| Crystal | Symmetry | Method | net magnetic moment μ [μB/atom] | expt. |
|---|---|---|---|---|
| Rb$_{2}$LiCoBr$_{6}$ | P-3m1 | r²SCAN+U+rVV10 | 0.00 | - |
| AgInCr4Te8 | F-43m | r²SCAN+rVV10 | 0.86 | - |
| Nb$_{4}$VSn$_{2}$ | R-3m | r2SCAN | 0.18 | - |
| La$_{2}$Co$_{2}$Al$_{2}$C | C2/m | r2SCAN | 0.00 | - |
| CdUF$_{6}$ | Fm-3m | r²SCAN+U | 0.25 | - |
| BaMn2TiSi2O10 | P21/m | r²SCAN+U | 0.50 | - |
| Y$_{3}$Sc$_{2}$Al$_{3}$ | Immm | r2SCAN | 0.00 | - |
| VCrAlC | P-6m2 | r2SCAN | 0.00 | - |
| Rb$_{3}$RuO$_{3}$ | Cmcm | r2SCAN | 0.00 | - |
| MnPt$_{5}$Se | P4/mmm | r2SCAN | 0.00 | - |
| CoI$_{2}$·2H$_{2}$O | P-1 | r²SCAN+U+rVV10 | 0.00 | - |
| Nb$_{2}$VMn$_{5}$B$_{2}$ | P4/mbm | r2SCAN | 0.60 | - |
| CsSn$_{2}$VF$_{8}$ | P-1 | r²SCAN+U | 0.17 | - |
| PdScF$_{6}$ | P-1 | r2SCAN | 0.00 | - |
| Ca3PuN4 | C2/m, #12 | r2SCAN | 0.12 | - |
| NiAuS2 | P63/mmc | r2SCAN | 0.00 | - |
| MnZrF$_{6}$ | C2/m | r²SCAN+U+rVV10 | 0.62 | - |
| Ba$_{2}$Gd$_{2}$Co$_{4}$O$_{11}$ | P2/m | r²SCAN+U | 0.00 | - |
| K$_{2}$Fe$_{2}$Cl$_{7}$ | C2/m | r²SCAN+U+rVV10 | 0.00 | - |
| Ba$_{8}$Ni$_{2}$Rh | C2/m | r²SCAN+rVV10 | 0.00 | - |
| Ti5PtZn2 | I4/mmm | r2SCAN | 0.00 | - |
| NbVPd$_{14}$ | P4/mmm | r2SCAN | 0.00 | - |
| Nb$_{6}$FeIn | Pm-3 | r2SCAN | 0.00 | - |
| Fe$_{6}$AlSi | P4/mmm | r2SCAN | 1.80 | Fe3Al0.5Si0.5 (alloy, Fm-3m): saturation moment per atom = 1.18 μB (spontaneous magnetisation at 300 K, vibrating sample magnetometer) |
| V5Mo4Co | P4/mmm | r2SCAN | 0.14 | - |
| YbPu(PO$_{4}$)$_{2}$ | C2 | r2SCAN | 0.33 | - |
| Hf$_{5}$Zr$_{5}$Ga$_{6}$ | Amm2 | r2SCAN | 0.09 | - |
| Fr$_{2}$MnTe$_{2}$ | Ibam | r²SCAN+rVV10 | 0.00 | - |
| TiCo2Ga5 | I4/mmm | r2SCAN | 0.09 | - |
| PbRhPuO6 | P-31c | r2SCAN | 0.00 | - |
| MgCo2Al | P4/mmm | r2SCAN | 0.00 | - |
| Li$_{4}$CrAsO$_{6}$ | C2 | r²SCAN+U | 0.00 | - |